| crystal | system | theory | remark | result |
|---|---|---|---|---|
| amorphous SiO2 surface with an OH density of 4.1 nm⁻² | reaction O-H* + MoF6 → O-MoF5* + HF at a full inhibitor layer of bis(dimethylamino)dimethylsilane (bound by SiMe2(NMe2)2 + H* → SiC4H12N* + C2H7N; 2.1 per nm²), less one molecule per cell,, in-plane cell area 1.45 nm², pressure of the gas 10 Pa | transition-state theory on rev-vdW-DF2//r²SCAN+rVV10 | not checked against measurements; one patch of a glass that a learned potential made; the reference layer relaxed to a lower form; the slab has a lower form; with estimated vibrations | log10 of the reverse rate constant in s⁻¹ (400 °C) 6.8; log10 of the reaction probability per collision (400 °C) -9.0 |
| amorphous HfO2 surface with an OH density of 6.7 nm⁻² | reaction O-H* + Ru(tmm)(CO)3 → O-Ru(CO)3(tmm·H)* (Ru(tmm)(CO)3 = tricarbonyl(trimethylenemethane)ruthenium) at a full inhibitor layer of butylphosphonic acid (bound by BuPO3H2 + OH* → PC4H10O3* + H2O; 3.3 per nm²), less one molecule per cell,, in-plane cell area 1.19 nm², pressure of the gas 10 Pa | transition-state theory on ωB97M-V//r²SCAN+rVV10 | not checked against measurements; a product has no bond to the surface, and might desorb; from a constrained structure, not a true saddle; one patch of a glass that a learned potential made; the true top may be higher; with estimated vibrations | log10 of the reverse rate constant in s⁻¹ (250 °C) 3.0 |
| clean tungsten (110) surface | reaction Hf(NEtMe)4 → C12H31HfN4* + H* (by C-H scission; Hf(NEtMe)4 = tetrakis(ethylmethylamido)hafnium) at a full inhibitor layer of trimethoxy(propyl)silane (bound by Si(nPr)(OMe)3 → SiC5H13O2* + CH2O* + ½ H2; 2.0 per nm²), in-plane cell area 1.48 nm², pressure of the gas 10 Pa | transition-state theory on rev-vdW-DF2//r²SCAN+rVV10 | not checked against measurements; a product has no bond to the surface, and might desorb; an unconfirmed saddle; the inhibitors move aside, over an unknown barrier; with estimated vibrations | log10 of the reverse rate constant in s⁻¹ (250 °C) 7.9 |
| bare Ru(0001) | reaction TiI4 → TiI3* + I*, 1.01 nm² cell, gas at 10 Pa | transition-state theory on r²SCAN+rVV10 | this method missed its lab check on sticking probabilities; a lower path may exist; other bonds change too | log10 of the reverse rate constant in s⁻¹ (250 °C) 9.4 |
| W native oxide, modeled as a-WO3 with 4.1 OH/nm² | reaction O-H* + Ru(EtCp)2 → O-Ru(EtCp)* + EtCpH (Ru(EtCp)2 = bis(ethylcyclopentadienyl)ruthenium) at a full inhibitor layer of acetic acid (bound by AcOH + OH* → C2H3O2* + H2O; 3.4 per nm²), less one molecule per cell,, in-plane cell area 1.46 nm², pressure of the gas 10 Pa | transition-state theory on r²SCAN+rVV10 | not checked against measurements; from a constrained structure, not a true saddle; one patch of a glass that a learned potential made; with estimated vibrations | log10 of the reverse rate constant in s⁻¹ (250 °C) 10.9; log10 of the reaction probability per collision (250 °C) -9.9 |
| clean molybdenum (110) surface | reaction MoOF4 → MoOF3* + F* at a full inhibitor layer of butanethiol (bound by BuSH → C4H9S* + ½ H2; 5.9 per nm²), in-plane cell area 1.54 nm², pressure of the gas 10 Pa | transition-state theory on rev-vdW-DF2//r²SCAN+rVV10 | not checked against measurements; from a constrained structure, not a true saddle; its electronic state is in doubt; the inhibitors move aside, over an unknown barrier; the top may be a constrained point on the way into the layer; with estimated vibrations | log10 of the reverse rate constant in s⁻¹ (400 °C) -0.9 |
| pristine (100) surface of TiN | reaction C4H9S* + H2O → BuSH + OH* at a full inhibitor layer of butanethiol (bound by BuSH → C4H9S* + ½ H2; 5.6 per nm²), in-plane cell area 1.78 nm², pressure of the gas 10 Pa | transition-state theory on rev-vdW-DF2//r²SCAN+rVV10 | r2SCAN+rVV10 missed its lab check on layers' densities and losses | log10 of the reverse rate constant in s⁻¹ (250 °C) 11.8; Arrhenius activation energy of desorption of the gaseous product (250 °C) 0.64 eV; log10 of the rate constant of desorption of the gaseous product in s⁻¹ (250 °C) 12.5; log10 of the reaction probability per collision (250 °C) 0.0 |
| clean copper (111) surface | reaction Hf(MeCp)2Me(OMe) → Hf(MeCp)2(OMe)* + Me* (Hf(MeCp)2Me(OMe) = methoxo(methyl)bis(methylcyclopentadienyl)hafnium) at a full inhibitor layer of 3-hexyne (bound by hexyne → C6H9* + ½ H2; 2.7 per nm²), in-plane cell area 1.48 nm², pressure of the gas 10 Pa | transition-state theory on optB88-vdW//r²SCAN+rVV10 | not checked against measurements; a product has no bond to the surface, and might desorb; an unconfirmed saddle; the inhibitors move aside, over an unknown barrier; with estimated vibrations | log10 of the reverse rate constant in s⁻¹ (250 °C) 2.0 |
| amorphous Al2O3 surface with an OH density of 7.2 nm⁻² | reaction O-[C3H9Si]* + Mo(NtBu)2(NMe2)2 → O-Mo(NtBu)2(NMe2)* + [C3H9Si]NMe2 (Mo(NtBu)2(NMe2)2 = bis(tert-butylimido)bis(dimethylamido)molybdenum) at a full inhibitor layer of (dimethylamino)trimethylsilane (bound by SiMe3(NMe2) + H* → SiC3H9* + C2H7N; 2.7 per nm²), in-plane cell area 1.11 nm², pressure of the gas 10 Pa | transition-state theory on ωB97M-V//r²SCAN+rVV10 | not checked against measurements; one patch of a glass that a learned potential made; the slab has a lower form; with estimated vibrations | log10 of the reverse rate constant in s⁻¹ (250 °C) 3.3; log10 of the reaction probability per collision (250 °C) -20.9 |
| hydroxylated m-ZrO2(-111) with 4.5 bridging OH/nm² | reaction O-H* + HfCpCl3 → O-HfCl3* + CpH (HfCpCl3 = trichloro(cyclopentadienyl)hafnium), in-plane cell area 1.33 nm², pressure of the gas 10 Pa | transition-state theory on optB88-vdW//r²SCAN+rVV10 | r2SCAN+rVV10 missed its lab check on sticking probabilities; a higher saddle may lie on the way | log10 of the reverse rate constant in s⁻¹ (250 °C) 9.1; log10 of the reaction probability per collision (250 °C) 0.0 |
| amorphous Ta2O5 surface with an OH density of 4.7 nm⁻² | reaction O-H* + HfCl4 → O-HfCl3* + HCl at a full inhibitor layer of acetic acid (bound by AcOH + OH* → C2H3O2* + H2O; 3.9 per nm²), less one molecule per cell,, in-plane cell area 1.27 nm², pressure of the gas 10 Pa | transition-state theory on HSE06-D3(BJ)//r²SCAN+rVV10 | not checked against measurements; one patch of a glass that a learned potential made; other bonds change too; the slab has a lower form; with estimated vibrations | log10 of the reverse rate constant in s⁻¹ (250 °C) 9.0; Arrhenius activation energy of desorption of the gaseous product (250 °C) 0.47 eV; log10 of the rate constant of desorption of the gaseous product in s⁻¹ (250 °C) 10.9 |
| amorphous Si3N4 with 4.3 NH2 and 4.3 NH per nm² | reaction NH2* + FC6H4NH2 → C6H5FN* + NH3, 1.16 nm² cell, gas at 10 Pa | transition-state theory on HSE06-D3(BJ)//r²SCAN+rVV10 | r2SCAN+rVV10 missed its lab check on sticking probabilities; its edge-sharing tetrahedra may be unusually reactive; one patch of a glass that a learned potential made; the slab has a lower form; with estimated vibrations | log10 of the reverse rate constant in s⁻¹ (250 °C) -3.6; log10 of the reaction probability per collision (250 °C) -14.1 |
| Cu2O(100) model of the Cu native oxide, with 5.6 bridging OH sites per nm² | reaction O-H* + MoOF4 → O-MoOF3* + HF, in-plane cell area 1.43 nm², pressure of the gas 10 Pa | transition-state theory on HSE06-D3(BJ)//r²SCAN+rVV10 | r2SCAN+rVV10 missed its lab check on sticking probabilities; a lower path may exist; its electronic state is in doubt | log10 of the reverse rate constant in s⁻¹ (250 °C) 8.8; log10 of the reaction probability per collision (250 °C) 0.0 |